- ZnPbS2 [R-3m]: MACE-MPA-0 (machine-learned potential) atomic volume 21.3 Å3/atom